{"formula": "shorted MIM capacitor with a wurtzite Al0.67Sc0.33N(0001) dielectric and Mo(110) electrodes", "case": "8 cation planes thick, ordered alloy with zigzag chains of the rarer cation, bcc Mo strained to fit the film, single domain, with 1/3 O added for each outermost cation at its top interface, polarized away from the top interface, at the interface that the polarization points away from", "xc": "r²SCAN+rVV10", "remark": "not checked against measurements; an interface reacted", "largest outward offset of the film's O from its terminal cation layer [Å]": 1.88}